Relaxed structures from a DFT study of a free-standing (101) film of 6 cation layers cut from anatase (I41/amd) TiO2; 2×1 cell, bare, doped with 2 Sc for Ti and 1 O vacancy per 39 Å² cell

They can include metastable forms, forms that only their symmetry keeps from distorting, and reference structures, such as a clean host or a free molecule. Many lattices were held, and may come from another functional. Learned potentials proposed many of the starting structures, and made any amorphous part.

A film (47 O, 2 Sc and 22 Ti atoms), relaxed in r2SCAN+rVV10:
71
Lattice="7.5494 0 0 1.8873 5.1251 0 0 0 34.1" pbc="T T F"
O 3.769 3.158 7.019
O 7.544 3.159 7.016
O 3.769 0.145 7.667
O 7.543 0.145 7.666
Ti 3.769 4.758 7.881
Ti 7.543 4.759 7.877
O 1.881 1.597 8.422
O 5.656 1.597 8.42
Ti 3.769 1.98 8.436
Ti 7.543 1.979 8.433
O 3.769 3.822 9.387
O 7.542 3.823 9.385
O 3.769 1.576 10.476
O 7.542 1.576 10.472
Ti 3.768 3.322 11.316
Ti 7.54 3.328 11.307
O 1.879 3.732 11.395
O 5.655 3.731 11.399
O 1.88 0.1 11.948
O 5.654 0.099 11.948
Ti 3.767 0.469 12.047
Ti 7.544 0.465 12.037
O 3.766 2.285 12.859
O 7.542 2.285 12.853
O 3.765 0.097 13.997
O 7.544 0.097 13.99
Ti 3.771 1.891 14.784
Ti 7.537 1.907 14.757
O 1.879 2.286 14.891
O 5.654 2.287 14.889
O 7.54 3.768 15.45
O 3.768 3.766 15.464
Ti 1.881 4.131 15.573
Ti 5.653 4.141 15.593
O 7.534 0.849 16.341
O 3.773 0.843 16.354
O 1.87 3.798 17.499
O 5.662 3.792 17.513
Ti 7.53 0.521 18.222
Ti 3.771 0.475 18.283
O 1.878 0.891 18.37
O 5.653 0.866 18.41
O 3.767 2.347 18.968
O 7.539 2.352 18.982
Ti 1.887 2.71 19.087
Ti 5.645 2.73 19.138
O 1.918 4.574 19.824
O 5.612 4.556 19.864
O 1.901 2.409 21.025
O 5.635 2.39 21.035
Ti 1.848 4.306 21.671
Ti 5.672 4.178 21.822
O 7.528 4.63 21.82
O 3.771 4.622 21.949
O 3.764 0.962 22.514
O 7.542 0.963 22.489
Ti 1.902 1.321 22.605
Ti 5.646 1.341 22.703
O 1.77 3.268 23.309
O 5.724 3.114 23.396
O 5.62 0.743 24.535
O 1.938 1.113 24.59
Ti 1.848 2.98 25.072
Sc 5.706 2.641 25.532
O 3.692 3.097 25.456
O 7.693 2.952 25.726
Sc 3.813 4.95 26.083
Ti 7.518 5.016 26.177
O 1.866 4.605 26.26
O 5.704 4.505 26.466
O 5.637 1.369 27.084

A film (47 O, 2 Sc and 22 Ti atoms), relaxed in r2SCAN+rVV10:
71
Lattice="7.5494 0 0 1.8873 5.1251 0 0 0 34" pbc="T T F"
O 3.815 3.188 6.979
O 7.589 3.187 6.981
O 3.815 0.175 7.629
O 7.589 0.175 7.63
Ti 3.814 4.788 7.841
Ti 7.59 4.787 7.844
O 1.928 1.626 8.384
O 5.702 1.626 8.385
Ti 3.815 2.009 8.394
Ti 7.59 2.009 8.399
O 3.814 3.852 9.348
O 7.591 3.851 9.35
O 3.814 1.605 10.434
O 7.591 1.605 10.439
Ti 3.814 3.358 11.274
Ti 7.591 3.35 11.28
O 1.928 3.76 11.362
O 5.702 3.761 11.358
O 1.927 0.128 11.912
O 5.703 0.129 11.909
Ti 3.817 0.498 11.995
Ti 7.588 0.498 12.01
O 3.815 2.314 12.816
O 7.59 2.313 12.822
O 3.819 0.127 13.951
O 7.585 0.124 13.961
Ti 3.809 1.936 14.73
Ti 7.592 1.918 14.748
O 1.926 2.316 14.852
O 5.702 2.315 14.853
O 3.813 3.797 15.411
O 7.591 3.795 15.428
Ti 5.704 4.167 15.521
Ti 1.925 4.17 15.557
O 3.802 0.877 16.306
O 7.599 0.868 16.317
O 1.939 3.815 17.481
O 5.692 3.823 17.451
Ti 3.801 0.54 18.204
Ti 7.598 0.499 18.249
O 5.7 0.908 18.326
O 1.927 0.893 18.379
O 3.81 2.373 18.945
O 7.595 2.376 18.921
Ti 5.711 2.742 19.009
Ti 1.919 2.762 19.108
O 1.9 4.584 19.83
O 5.72 4.576 19.791
O 5.734 2.38 20.936
O 1.909 2.424 21.025
Ti 5.665 4.309 21.673
Ti 1.948 4.224 21.805
O 3.802 4.698 21.805
O 7.59 4.633 21.89
O 3.813 0.964 22.48
Ti 5.724 1.37 22.482
O 7.588 0.995 22.553
Ti 1.932 1.403 22.69
O 5.543 3.194 23.209
O 2.042 3.193 23.365
O 1.948 0.986 24.614
O 5.682 0.999 24.601
Sc 5.567 2.936 25.111
O 7.604 3.247 25.115
Ti 1.92 2.712 25.521
O 3.707 3.167 25.677
Ti 7.572 4.86 25.882
Sc 3.739 5.117 26.352
O 1.712 4.649 26.519
O 5.823 4.634 26.456
O 1.7 1.832 27.021

A film (47 O, 2 Sc and 22 Ti atoms), relaxed in r2SCAN+rVV10:
71
Lattice="7.5494 0 0 1.8873 5.1251 0 0 0 34.1" pbc="T T F"
O 3.775 3.129 7.021
O 7.55 3.132 7.018
O 3.775 0.116 7.672
O 7.55 0.116 7.669
Ti 3.776 4.728 7.884
Ti 7.549 4.731 7.884
O 1.888 1.569 8.422
O 5.663 1.568 8.422
Ti 3.775 1.951 8.439
Ti 7.551 1.952 8.431
O 3.776 3.793 9.391
O 7.55 3.792 9.389
O 3.776 1.545 10.479
O 7.551 1.545 10.473
Ti 3.777 3.287 11.319
Ti 7.549 3.3 11.318
O 1.889 3.7 11.398
O 5.663 3.699 11.403
O 5.663 0.067 11.949
O 1.888 0.069 11.951
Ti 7.554 0.441 12.025
Ti 3.773 0.435 12.054
O 3.777 2.252 12.863
O 7.549 2.251 12.857
O 3.776 0.061 14
O 7.549 0.062 13.987
Ti 3.778 1.845 14.785
Ti 7.546 1.873 14.78
O 1.888 2.247 14.89
O 5.661 2.245 14.9
O 3.774 3.732 15.453
O 7.55 3.728 15.456
Ti 1.894 4.11 15.537
Ti 5.657 4.094 15.61
O 7.546 0.802 16.35
O 3.777 0.802 16.361
O 1.895 3.748 17.485
O 5.658 3.742 17.512
Ti 3.78 0.403 18.278
Ti 7.538 0.463 18.264
O 1.889 0.815 18.388
O 5.659 0.805 18.409
O 7.55 2.294 18.943
O 3.774 2.294 18.978
Ti 1.903 2.684 19.001
Ti 5.654 2.647 19.181
O 1.872 4.486 19.859
O 5.67 4.487 19.869
O 1.859 2.289 20.96
O 5.691 2.287 21.036
Ti 5.67 4.112 21.806
Ti 1.868 4.204 21.775
O 3.767 4.545 21.841
O 7.552 4.55 21.936
Ti 1.901 1.312 22.431
O 3.738 0.849 22.633
O 7.585 0.822 22.667
Ti 5.63 1.26 22.831
O 1.924 2.994 23.327
O 5.609 3.077 23.341
O 5.639 0.915 24.648
Ti 1.843 3.173 25.277
O 7.583 3.47 25.252
O 3.731 3.65 25.345
Sc 5.671 2.907 25.479
O 1.936 1.51 25.773
Ti 5.62 0.079 26.379
Sc 3.787 4.985 26.718
O 1.755 4.524 26.764
O 5.786 4.593 26.82
O 5.652 1.682 27.082

A film (47 O, 2 Sc and 22 Ti atoms), relaxed in r2SCAN+rVV10:
71
Lattice="7.5494 0 0 1.8873 5.1251 0 0 0 34.3" pbc="T T F"
O 3.769 3.122 7.01
O 7.544 3.122 7.005
O 3.769 0.111 7.656
O 7.544 0.111 7.653
Ti 3.77 4.722 7.869
Ti 7.543 4.724 7.86
O 1.882 1.561 8.412
O 5.656 1.561 8.41
Ti 3.769 1.945 8.43
Ti 7.544 1.942 8.424
O 3.77 3.79 9.377
O 7.544 3.792 9.371
O 3.769 1.545 10.469
O 7.544 1.545 10.462
Ti 3.773 3.288 11.306
Ti 7.54 3.299 11.283
O 1.882 3.701 11.386
O 5.658 3.702 11.387
O 1.883 0.068 11.942
O 5.656 0.068 11.937
Ti 3.769 0.437 12.049
Ti 7.546 0.426 12.035
O 7.542 2.262 12.837
O 3.773 2.258 12.851
O 3.771 0.074 13.995
O 7.543 0.077 13.983
Ti 7.538 1.903 14.72
Ti 3.776 1.864 14.777
O 1.883 2.28 14.87
O 5.658 2.263 14.892
O 3.772 3.743 15.462
O 7.544 3.751 15.455
Ti 1.889 4.102 15.581
Ti 5.653 4.118 15.613
O 7.571 0.849 16.315
O 3.749 0.826 16.351
O 1.883 3.811 17.513
O 5.656 3.782 17.519
Ti 7.529 0.569 18.157
Ti 3.781 0.455 18.287
O 1.889 0.902 18.409
O 5.653 0.887 18.353
O 3.768 2.353 18.979
O 7.549 2.358 19.007
Ti 1.905 2.711 19.135
Ti 5.646 2.717 19.191
O 1.872 4.652 19.79
O 5.675 4.529 19.872
O 5.581 2.223 21.046
O 1.962 2.533 21.094
Ti 1.9 4.4 21.555
Sc 5.689 4.121 21.913
O 7.71 4.416 22.222
O 3.662 4.457 22.206
O 7.523 1.054 22.37
O 3.86 0.881 22.711
Sc 1.912 1.265 22.709
Ti 5.676 1.255 22.678
O 5.671 2.944 23.636
O 5.902 0.753 24.673
O 1.779 1.154 24.828
Ti 5.686 2.713 25.497
O 3.655 3.158 25.537
O 7.593 3.078 25.752
Ti 1.879 2.683 26.09
Ti 3.76 5.037 26.145
O 5.625 4.549 26.231
Ti 7.565 5.088 26.203
O 1.901 4.566 26.649
O 5.49 1.573 26.984
O 1.975 1.393 27.295

A film (47 O, 2 Sc and 22 Ti atoms), relaxed in r2SCAN+rVV10:
71
Lattice="7.5494 0 0 1.8873 5.1251 0 0 0 34.5" pbc="T T F"
O 3.78 3.066 7.002
O 7.555 3.073 6.993
O 7.554 0.054 7.646
O 3.779 0.053 7.654
Ti 3.78 4.664 7.864
Ti 7.552 4.671 7.864
O 1.891 1.506 8.4
O 5.668 1.506 8.399
Ti 3.778 1.888 8.422
Ti 7.556 1.89 8.401
O 3.779 3.73 9.37
O 7.552 3.727 9.367
O 7.553 1.48 10.444
O 3.781 1.481 10.459
Ti 3.782 3.207 11.297
Ti 7.551 3.243 11.297
O 1.893 3.631 11.373
O 5.666 3.629 11.385
O 1.891 0.006 11.922
O 7.555 5.123 11.924
Ti 7.562 0.378 11.976
Ti 3.771 0.361 12.054
O 3.782 2.185 12.846
O 7.549 2.179 12.834
O 1.896 5.114 13.95
O 5.663 5.113 13.979
Ti 3.784 1.742 14.767
Ti 7.538 1.81 14.752
O 1.891 2.165 14.864
O 5.664 2.157 14.888
O 7.553 3.65 15.411
O 3.778 3.656 15.44
Ti 1.91 4.035 15.452
Ti 5.657 3.999 15.652
O 7.535 0.708 16.339
O 3.791 0.719 16.351
O 1.863 3.622 17.419
O 5.686 3.639 17.505
Ti 7.515 0.404 18.243
Ti 3.787 0.302 18.283
O 1.881 0.729 18.322
O 5.668 0.761 18.417
Ti 1.909 2.618 18.872
O 3.733 2.186 19.111
O 7.591 2.132 19.154
Ti 5.638 2.574 19.365
O 1.878 4.298 19.805
O 5.672 4.412 19.832
O 5.609 2.276 21.15
Ti 1.853 4.504 21.718
O 3.754 5.026 21.694
Sc 5.626 4.22 21.949
O 7.585 4.669 21.878
O 2.061 2.848 22.365
O 7.592 0.79 22.991
Sc 5.618 1.307 23.013
Ti 1.926 1.205 23.054
O 3.687 0.766 23.196
O 5.54 3.207 23.815
O 5.801 1.014 25.036
O 1.718 1.292 25.052
Ti 5.609 2.954 25.668
O 3.553 3.412 25.745
O 7.493 3.326 25.908
Ti 1.763 2.926 26.265
Ti 1.786 0.118 26.44
Ti 5.562 0.238 26.582
O 5.528 4.77 26.557
O 1.794 4.763 26.947
O 5.392 1.857 27.278
O 1.833 1.673 27.507

A film (47 O, 2 Sc and 22 Ti atoms), relaxed in r2SCAN+rVV10:
71
Lattice="7.5494 0 0 1.8873 5.1251 0 0 0 34" pbc="T T F"
O 3.775 3.142 6.999
O 7.546 3.142 7
O 3.774 0.129 7.65
O 7.548 0.129 7.648
Ti 3.773 4.742 7.86
Ti 7.549 4.742 7.864
O 1.886 1.581 8.402
O 5.661 1.58 8.407
Ti 3.773 1.963 8.416
Ti 7.548 1.965 8.416
O 3.771 3.808 9.368
O 7.551 3.805 9.369
O 3.77 1.561 10.453
O 7.55 1.56 10.459
Ti 3.772 3.312 11.293
Ti 7.549 3.309 11.301
O 1.886 3.717 11.383
O 5.66 3.717 11.375
O 1.885 0.084 11.936
O 5.661 0.085 11.925
Ti 3.774 0.452 12.018
Ti 7.547 0.457 12.024
O 3.777 2.269 12.834
O 7.546 2.271 12.843
O 3.783 0.082 13.97
O 7.535 0.083 13.981
Ti 3.771 1.888 14.747
Ti 7.553 1.883 14.773
O 1.886 2.277 14.864
O 5.663 2.27 14.88
O 3.771 3.757 15.414
O 7.551 3.75 15.467
Ti 1.891 4.135 15.56
Ti 5.658 4.122 15.554
O 3.754 0.836 16.322
O 7.58 0.823 16.337
O 1.925 3.779 17.506
O 5.611 3.782 17.47
Ti 3.785 0.493 18.225
Ti 7.539 0.455 18.273
O 5.669 0.896 18.296
O 1.891 0.825 18.443
O 7.553 2.333 18.897
O 3.78 2.338 19.003
Ti 1.871 2.697 19.085
Ti 5.676 2.716 19.065
O 5.855 4.545 19.773
O 1.746 4.546 19.883
O 5.751 2.326 21.008
O 1.8 2.357 20.983
Sc 5.696 4.25 21.727
Ti 2.067 4.071 21.793
O 3.781 4.468 21.887
O 7.27 0.644 22.449
O 3.949 0.951 22.535
Sc 1.818 1.291 22.673
Ti 5.668 1.577 22.73
O 1.766 3.186 23.439
O 5.848 3.193 23.517
O 5.686 0.919 24.634
O 1.876 0.913 24.653
Ti 1.912 2.773 25.52
O 3.798 3.168 25.487
Ti 5.688 2.771 25.589
O 7.574 3.152 25.621
Ti 7.573 5.115 26.14
Ti 1.903 0.003 26.168
O 1.916 4.603 26.354
O 5.677 4.593 26.368
O 1.944 1.629 26.978
O 5.662 1.599 27.001

A film (47 O, 2 Sc and 22 Ti atoms), relaxed in r2SCAN+rVV10:
71
Lattice="7.5494 0 0 1.8873 5.1251 0 0 0 34.4" pbc="T T F"
O 3.793 3.102 7.001
O 7.575 3.085 7.017
O 3.794 0.074 7.656
O 7.571 0.072 7.676
Ti 3.793 4.695 7.887
Ti 7.571 4.682 7.877
O 1.909 1.527 8.414
O 5.682 1.53 8.405
Ti 3.799 1.914 8.396
Ti 7.568 1.911 8.442
O 3.798 3.739 9.383
O 7.564 3.753 9.384
O 3.798 1.49 10.441
O 7.568 1.5 10.477
Ti 7.576 3.208 11.314
Ti 3.777 3.254 11.32
O 1.906 3.65 11.388
O 5.68 3.628 11.393
O 1.905 0.002 11.918
O 5.683 0.027 11.941
Ti 3.808 0.386 11.937
Ti 7.564 0.375 12.097
O 3.737 2.158 12.855
O 7.615 2.209 12.868
O 5.655 5.035 13.913
O 1.931 5.11 14.005
O 5.662 2.097 14.704
Ti 7.564 1.713 14.796
Ti 3.75 1.754 14.779
O 1.913 2.058 14.915
Ti 5.689 3.954 15.328
O 3.9 3.434 15.728
O 7.45 3.529 15.659
Sc 1.891 3.981 15.776
O 3.804 0.519 16.353
O 7.462 0.842 16.455
O 1.935 3.844 17.83
Ti 3.698 0.567 18.236
Ti 7.554 0.499 18.306
O 1.852 0.932 18.328
O 5.629 0.869 18.458
O 5.513 4.004 18.825
O 7.463 2.175 19.442
Sc 1.862 2.702 19.487
O 3.773 1.945 19.558
Ti 5.647 2.406 19.628
O 1.883 4.733 20.252
O 5.625 2.675 21.543
O 1.852 2.563 21.556
Ti 1.89 4.415 21.999
O 7.456 4.806 22.24
O 3.776 4.731 22.282
Ti 5.573 4.324 22.578
O 7.5 1.09 22.935
O 3.733 1.1 23.057
Ti 5.651 1.422 23.06
Ti 1.835 1.591 23.121
O 1.824 3.218 23.972
O 5.617 3.269 24.003
O 1.819 0.913 24.998
O 5.64 0.975 24.982
Ti 1.842 2.791 25.927
Ti 5.602 2.785 26.047
O 3.729 3.145 26.025
O 7.492 3.162 26.011
Ti 1.828 0.021 26.525
Ti 7.51 5.113 26.48
O 1.829 4.618 26.712
O 5.618 4.626 26.735
O 1.829 1.598 27.376
O 5.613 1.563 27.399

A film (47 O, 2 Sc and 22 Ti atoms), relaxed in r2SCAN+rVV10:
71
Lattice="7.5494 0 0 1.8873 5.1251 0 0 0 34.4" pbc="T T F"
O 3.798 3.057 7.034
O 7.561 3.074 7.023
O 3.795 0.044 7.698
O 7.564 0.046 7.675
Ti 3.794 4.653 7.893
Ti 7.565 4.667 7.908
O 1.903 1.503 8.42
O 5.682 1.498 8.435
Ti 7.571 1.885 8.416
Ti 3.789 1.882 8.461
O 3.785 3.727 9.401
O 7.574 3.708 9.405
O 3.787 1.471 10.486
O 7.57 1.459 10.468
Ti 3.799 3.179 11.331
Ti 7.552 3.23 11.338
O 1.903 3.605 11.415
O 5.681 3.62 11.406
O 7.567 5.1 11.944
Ti 7.583 0.36 11.964
O 3.79 5.121 11.968
Ti 3.786 0.349 12.112
O 7.533 2.133 12.881
O 3.834 2.179 12.873
O 1.864 5.015 13.971
O 5.696 5.08 14.007
O 1.888 2.085 14.749
Ti 3.795 1.688 14.823
Ti 7.515 1.731 14.794
O 5.703 2.075 14.888
Ti 1.91 3.924 15.387
O 3.671 3.521 15.706
O 7.678 3.379 15.84
Sc 5.673 3.978 15.789
O 7.541 0.506 16.431
O 3.818 0.801 16.414
O 5.574 3.782 17.885
Ti 7.56 0.894 18.257
O 1.867 1.397 18.344
Sc 3.769 0.629 18.424
O 5.728 1.128 18.545
O 2.04 4.499 19.217
O 7.563 2.499 19.424
Ti 5.632 2.846 19.426
O 3.782 2.418 19.61
Ti 1.938 2.761 19.636
O 5.611 4.691 20.295
O 5.735 2.509 21.471
O 1.835 2.665 21.556
Ti 5.687 4.357 22.064
O 3.714 4.748 22.298
O 7.566 4.712 22.298
Ti 1.829 4.301 22.586
O 3.75 1.081 22.887
O 7.539 1.078 23.031
Ti 1.894 1.396 23.039
Ti 5.637 1.557 23.025
O 5.61 3.207 23.883
O 1.868 3.243 24.003
O 5.626 0.914 24.947
O 1.895 0.954 24.961
Ti 5.64 2.766 25.874
Ti 1.851 2.766 26.027
O 3.744 3.143 25.978
O 7.524 3.131 25.971
Ti 5.628 0.005 26.466
Ti 3.764 5.092 26.454
O 1.864 4.605 26.703
O 5.634 4.604 26.661
O 5.63 1.586 27.32
O 1.857 1.541 27.377

A film (47 O, 2 Sc and 22 Ti atoms), relaxed in r2SCAN+rVV10:
71
Lattice="7.5494 0 0 1.8873 5.1251 0 0 0 34.4" pbc="T T F"
O 3.796 3.1 7.01
O 7.579 3.061 7.048
O 0.029 0.042 7.711
O 3.792 0.037 7.675
Ti 7.581 4.639 7.898
Ti 3.785 4.675 7.929
O 1.916 1.5 8.404
O 5.681 1.515 8.396
Ti 3.808 1.876 8.361
Ti 7.567 1.872 8.498
O 3.773 3.689 9.427
O 7.587 3.745 9.424
O 3.787 1.392 10.397
O 7.583 1.444 10.46
Ti 7.572 3.074 11.312
Ti 3.751 3.244 11.344
O 5.675 3.559 11.363
O 1.908 3.584 11.474
Ti 3.834 0.337 11.821
O 7.52 5.065 12.126
O 3.838 4.983 12.169
Ti 7.52 0.261 12.411
O 3.773 1.986 12.847
O 7.586 2.106 12.876
O 9.401 5.064 14.165
Ti 3.785 2.262 14.752
O 5.661 2.669 14.827
Sc 7.566 1.931 14.96
O 1.959 2.451 14.991
O 3.931 0.7 15.601
O 3.794 3.859 15.813
O 7.583 3.757 15.993
Ti 1.865 4.143 16.062
Ti 5.723 4.103 16.093
O 7.511 0.802 16.668
O 1.973 3.768 17.9
O 5.609 4.034 17.911
Ti 7.549 0.532 18.624
O 1.909 0.893 18.676
O 5.627 0.865 18.671
Ti 3.764 0.524 18.984
O 7.611 2.305 19.364
O 3.708 2.356 19.516
Ti 1.878 2.774 19.532
Sc 5.674 2.76 19.581
O 1.848 4.584 20.266
O 5.667 4.694 20.456
O 1.842 2.401 21.475
O 5.663 2.434 21.6
Ti 1.869 4.221 22.262
Ti 5.63 4.196 22.438
O 3.747 4.584 22.398
O 7.531 4.598 22.432
O 7.531 0.947 22.959
O 3.747 0.961 23.018
Ti 1.859 1.383 23.039
Ti 5.644 1.34 23.081
O 1.862 3.12 23.86
O 5.638 3.131 23.966
O 1.848 0.877 24.977
O 5.655 0.877 25.014
Ti 1.863 2.711 25.924
Ti 5.636 2.715 25.985
O 3.748 3.096 25.959
O 7.527 3.098 25.972
Ti 3.746 5.064 26.485
Ti 7.531 5.057 26.513
O 1.867 4.55 26.705
O 5.635 4.551 26.721
O 1.866 1.54 27.344
O 5.634 1.527 27.39
